With r2SCAN meta-GGA, we obtain for TaNbO5 (Cc) (remark: signs depend on the cell's orientation) a piezoelectric stress coefficient e31 of -1.38 C m⁻², a piezoelectric stress coefficient e32 of 1.34 C m⁻², a piezoelectric stress coefficient e33 of 2.38 C m⁻² and a piezoelectric stress coefficient e35 of -1.95 C m⁻².
Calculations on BaAgAuGeSe4 (#5) with r2SCAN+rVV10 and r2SCAN (remark: signs depend on the cell's orientation) yield a piezoelectric stress coefficient e14 of -0.14 C m⁻², a piezoelectric stress coefficient e16 of -0.18 C m⁻², a piezoelectric stress coefficient e21 of -0.04 C m⁻², a piezoelectric stress coefficient e22 of 0.07 C m⁻², a piezoelectric stress coefficient e23 of -0.06 C m⁻² and a piezoelectric stress coefficient e25 of -0.05 C m⁻².
With r2SCAN+rVV10 and r2SCAN, we obtain for Ag2HgSiTeS3 (#8) (remark: signs depend on the cell's orientation) a piezoelectric stress coefficient e11 of -0.12 C m⁻², a piezoelectric stress coefficient e12 of 0.34 C m⁻², a piezoelectric stress coefficient e13 of 0.24 C m⁻², a piezoelectric stress coefficient e15 of 0.35 C m⁻², a piezoelectric stress coefficient e24 of -0.61 C m⁻² and a piezoelectric stress coefficient e26 of 0.08 C m⁻².
With r2SCAN meta-GGA, we obtain for ZnGa2Se2S2 (#5) (remark: signs depend on the cell's orientation) a piezoelectric stress coefficient e14 of -0.02 C m⁻², a piezoelectric stress coefficient e16 of 0.11 C m⁻², a piezoelectric stress coefficient e21 of 0.12 C m⁻², a piezoelectric stress coefficient e22 of 0.02 C m⁻², a piezoelectric stress coefficient e23 of -0.08 C m⁻² and a piezoelectric stress coefficient e25 of 0.00 C m⁻².
Calculations on Hf2TiPt4Sb4 (#121) with r2SCAN meta-GGA (remark: signs depend on the cell's orientation) yield a piezoelectric stress coefficient e14 of -0.08 C m⁻² and a piezoelectric stress coefficient e36 of -0.02 C m⁻².
With r2SCAN+U and HSE06, we obtain for Ti2V2O7 (#1) (remark: signs depend on the cell's orientation) a piezoelectric stress coefficient e21 of -0.11 C m⁻², a piezoelectric stress coefficient e22 of -0.03 C m⁻², a piezoelectric stress coefficient e23 of -0.22 C m⁻², a piezoelectric stress coefficient e24 of -0.13 C m⁻², a piezoelectric stress coefficient e25 of 0.16 C m⁻² and a piezoelectric stress coefficient e26 of 0.17 C m⁻².
With r2SCAN meta-GGA, we obtain for Al2CS (#115) (remark: signs depend on the cell's orientation) a piezoelectric stress coefficient e15 of -0.06 C m⁻² and a piezoelectric stress coefficient e31 of 0.15 C m⁻².
With r2SCAN meta-GGA, we obtain for MgCdS2 (#8) (remark: signs depend on the cell's orientation) a piezoelectric stress coefficient e31 of -0.13 C m⁻², a piezoelectric stress coefficient e32 of 0.29 C m⁻², a piezoelectric stress coefficient e33 of -0.16 C m⁻² and a piezoelectric stress coefficient e35 of 0.19 C m⁻².
With r2SCAN and HSE06, we obtain for GaRuSbO6 (P42nm) (remark: signs depend on the cell's orientation) a piezoelectric stress coefficient e15 of 0.13 C m⁻², a piezoelectric stress coefficient e31 of 0.08 C m⁻² and a piezoelectric stress coefficient e33 of 0.09 C m⁻².
With r2SCAN+rVV10 and r2SCAN, we obtain for HgGa4As4Se (#160) (remark: signs depend on the cell's orientation) a piezoelectric stress coefficient e15 of 0.19 C m⁻², a piezoelectric stress coefficient e22 of 0.10 C m⁻², a piezoelectric stress coefficient e31 of 0.09 C m⁻² and a piezoelectric stress coefficient e33 of 0.01 C m⁻².
Calculations on Al9Si2O16(BO3) (Cm) with r2SCAN meta-GGA (remark: signs depend on the cell's orientation) yield a piezoelectric stress coefficient e31 of -0.47 C m⁻², a piezoelectric stress coefficient e32 of 0.22 C m⁻², a piezoelectric stress coefficient e33 of -0.14 C m⁻² and a piezoelectric stress coefficient e35 of -0.17 C m⁻².
Calculations on Al2VO(BO3)2 (#155) with r2SCAN+U and HSE06 (remark: signs depend on the cell's orientation) yield a piezoelectric stress coefficient e11 of -0.18 C m⁻² and a piezoelectric stress coefficient e14 of -0.01 C m⁻².
Calculations on BaB2Se4 (#9) with r2SCAN+rVV10 and r2SCAN (remark: signs depend on the cell's orientation) yield a piezoelectric stress coefficient e11 of -0.05 C m⁻², a piezoelectric stress coefficient e12 of -0.28 C m⁻², a piezoelectric stress coefficient e13 of 0.00 C m⁻², a piezoelectric stress coefficient e15 of 0.20 C m⁻², a piezoelectric stress coefficient e24 of -0.07 C m⁻² and a piezoelectric stress coefficient e26 of -0.26 C m⁻².
With r2SCAN and HSE06, we obtain for Gd2WO6 (#19) (remark: signs depend on the cell's orientation) a piezoelectric stress coefficient e14 of 0.14 C m⁻², a piezoelectric stress coefficient e25 of 0.67 C m⁻² and a piezoelectric stress coefficient e36 of -0.13 C m⁻².
With r2SCAN meta-GGA, we obtain for BaMg3TiN4 (#8) (remark: signs depend on the cell's orientation) a piezoelectric stress coefficient e31 of -0.10 C m⁻², a piezoelectric stress coefficient e32 of 0.18 C m⁻², a piezoelectric stress coefficient e33 of -0.19 C m⁻² and a piezoelectric stress coefficient e35 of -0.07 C m⁻².
With r2SCAN meta-GGA, we obtain for SrCa2(TeO3)3 (P21) (remark: signs depend on the cell's orientation) a piezoelectric stress coefficient e34 of -0.16 C m⁻² and a piezoelectric stress coefficient e36 of 0.07 C m⁻².
With r2SCAN+rVV10 and r2SCAN, we obtain for Ag2CdSiTe3Se (#8) (remark: signs depend on the cell's orientation) a piezoelectric stress coefficient e11 of 0.06 C m⁻², a piezoelectric stress coefficient e12 of -0.06 C m⁻², a piezoelectric stress coefficient e13 of -0.02 C m⁻², a piezoelectric stress coefficient e15 of -0.15 C m⁻², a piezoelectric stress coefficient e24 of 0.13 C m⁻² and a piezoelectric stress coefficient e26 of 0.02 C m⁻².
Calculations on InAsS4 (#82) with r2SCAN+rVV10 and r2SCAN (remark: signs depend on the cell's orientation) yield a piezoelectric stress coefficient e14 of 0.00 C m⁻², a piezoelectric stress coefficient e15 of -0.03 C m⁻², a piezoelectric stress coefficient e31 of -0.19 C m⁻² and a piezoelectric stress coefficient e36 of -0.24 C m⁻².
Calculations on ZnIn2SeS3 (#1) with r2SCAN+rVV10 and r2SCAN (remark: signs depend on the cell's orientation) yield a piezoelectric stress coefficient e31 of -0.02 C m⁻², a piezoelectric stress coefficient e32 of 0.06 C m⁻², a piezoelectric stress coefficient e33 of 0.02 C m⁻², a piezoelectric stress coefficient e34 of -0.02 C m⁻², a piezoelectric stress coefficient e35 of -0.02 C m⁻² and a piezoelectric stress coefficient e36 of 0.32 C m⁻².
With r2SCAN meta-GGA, we obtain for CuAuGa2O4 (P-6m2) (remark: signs depend on the cell's orientation) a piezoelectric stress coefficient e22 of -0.05 C m⁻².
With r2SCAN meta-GGA, we obtain for kesterite CZGeS (remark: signs depend on the cell's orientation) a piezoelectric stress coefficient e14 of -0.10 C m⁻², a piezoelectric stress coefficient e15 of -0.03 C m⁻², a piezoelectric stress coefficient e31 of -0.04 C m⁻² and a piezoelectric stress coefficient e36 of -0.09 C m⁻².
Calculations on Pr(HCO2)3 (R3m) with r2SCAN meta-GGA (remark: signs depend on the cell's orientation) yield a piezoelectric stress coefficient e15 of -0.17 C m⁻², a piezoelectric stress coefficient e22 of 0.20 C m⁻², a piezoelectric stress coefficient e31 of -0.09 C m⁻² and a piezoelectric stress coefficient e33 of -0.36 C m⁻².
Calculations on Zn3GaAlSe6 (#146) with r2SCAN meta-GGA (remark: signs depend on the cell's orientation) yield a piezoelectric stress coefficient e11 of 0.04 C m⁻², a piezoelectric stress coefficient e14 of 0.02 C m⁻², a piezoelectric stress coefficient e15 of -0.06 C m⁻², a piezoelectric stress coefficient e22 of -0.01 C m⁻², a piezoelectric stress coefficient e31 of -0.09 C m⁻² and a piezoelectric stress coefficient e33 of -0.03 C m⁻².
With r2SCAN+rVV10 and r2SCAN, we obtain for SeS2 (P1) (remark: signs depend on the cell's orientation) a piezoelectric stress coefficient e31 of 0.00 C m⁻², a piezoelectric stress coefficient e32 of 0.00 C m⁻², a piezoelectric stress coefficient e33 of 0.00 C m⁻², a piezoelectric stress coefficient e34 of 0.02 C m⁻², a piezoelectric stress coefficient e35 of -0.02 C m⁻² and a piezoelectric stress coefficient e36 of -0.02 C m⁻².